compound  space group  case  theory  remark  result
PdSe2  C2/c  -  DFT (r2SCAN)  -  formation energy -0.32 eV per atom
4H-carborundum  -  B_Si–F_i center  DFT (r2SCAN)  B_Si–F_i can rearrange into a lower defect  metastable transition level above valence band (0/-1) 2.23 eV; metastable transition level above valence band (-1/-2) 1.26 eV
Cu3GaAl2Se6  C2  Si on Ga's site, in the growth that favours it most  r2SCAN with HSE06 band edges  further charges may be stable  formation energy with Fermi level at valence band top (charge +1) -0.22 eV; formation energy with Fermi level at valence band top (charge 0) 1.53 eV; formation energy with Fermi level at valence band top (charge -1) 3.16 eV
caesium hydroxide (CsOH)  Pnma, #62  K_Cs defect, in the growth that favours it most  r2SCAN with HSE06 band edges  -  formation energy with Fermi level at valence band top (charge 0) 0.23 eV; formation energy with Fermi level at valence band top (charge -1) 5.49 eV; formation energy with Fermi level at valence band top (charge -2) 11.05 eV
CdZnSe2  P3m1, #156  V_Se defect, site 1b at 1/3 2/3 0.85  DD-RSH-CAM  further charges may be stable  transition level above valence band (+2/0) 0.86 eV; transition level below conduction band (+2/0) 1.45 eV
Ba2Sr3As4  P21/c, #14  Sn_As defect, site 4e at 0.0 0.11 0.61, in the growth that favours it most  r2SCAN+rVV10 with HSE06 band edges  -  formation energy with Fermi level at valence band top (charge -1) 1.01 eV
2H-tungsten(IV) selenide  -  Al_i defect  r2SCAN+rVV10 with HSE06 band edges  further charges may be stable  unpaired electrons (charge +2) 1; unpaired electrons (charge +1) 0.00
Ta2NbRh9  P4/mmm, #123  neutral V_Nb defect, Nb-rich  DFT (r2SCAN)  -  unrelaxed formation energy 4.46 eV; change of net moment 0.0 μB
strontium titanium trioxide (SrTiO3)  Imma, #74  Ti_Sr defect  hybrid DFT (HSE06)  further charges may be stable; By its imaginary polar vibration the perfect crystal would distort at 0 K, and these numbers are for the undistorted form  transition level above valence band (+2/+1) 2.50 eV; transition level below conduction band (+2/+1) 0.88 eV
triclinic CaGe2O5  -  Al_Ge defect, site 1a at 0 0 0  r2SCAN with HSE06 band edges  further charges may be stable  zero phonon line (electron capture at charge 0) 2.95 eV; relaxation energy (electron capture at charge 0) 1.22 eV; mean phonon energy (electron capture at charge 0) 63 meV; lower bound on the Huang Rhys factor (electron capture at charge 0) 19.3; classical barrier to nonradiative capture (electron capture at charge 0) 0.62 eV; emission peak if radiative (electron capture at charge 0) 1.73 eV
BaMo4O8(PO4)2  I-42m, #121  V_Mo defect  r2SCAN with HSE06 band edges  -  transition level above valence band (-2/-3) 2.55 eV; transition level below conduction band (-2/-3) 0.66 eV; transition level above valence band (-3/-4) 3.15 eV; transition level below conduction band (-3/-4) 0.06 eV
zinc-blende indium monophosphide  -  Ta_In defect  DD-RSH-CAM  -  zero phonon line (electron capture at charge +2) 0.87 eV; relaxation energy (electron capture at charge +2) 0.14 eV; mean phonon energy (electron capture at charge +2) 37 meV; lower bound on the Huang Rhys factor (electron capture at charge +2) 3.8; classical barrier to nonradiative capture (electron capture at charge +2) 0.95 eV; emission peak if radiative (electron capture at charge +2) 0.73 eV
Ba2ZnSb2  Ibam, #72  H_i defect, in the growth that favours it most  r2SCAN+rVV10 with HSE06 band edges  -  formation energy with Fermi level at valence band top (charge +1) 1.08 eV; formation energy with Fermi level at valence band top (charge -1) 1.67 eV
Sc3PtSi3  Pnma  (001) surface, ending in Si over Sc  DFT (r2SCAN)  -  surface energy 1.61 J/m²
Ta4Co5As5  I-4, #82  O_As defect, site 2c at 0 0.5 0.25, in the growth that favours it most  r2SCAN with HSE06 band edges  -  formation energy with Fermi level at valence band top (charge +1) 4.33 eV; formation energy with Fermi level at valence band top (charge 0) 5.11 eV; formation energy with Fermi level at valence band top (charge -1) 6.04 eV; formation energy with Fermi level at valence band top (charge -2) 7.78 eV; formation energy with Fermi level at valence band top (charge -3) 9.69 eV
pseudowollastonite-type YSiO2N  C2/c, #15  Al_Si defect, site 8f at 0.2 0.21 0.12  r2SCAN with HSE06 band edges  further charges may be stable; By its imaginary polar vibration the perfect crystal would distort at 0 K, and these numbers are for the undistorted form  unpaired electrons (charge 0) 1; unpaired electrons (charge -1) 0.00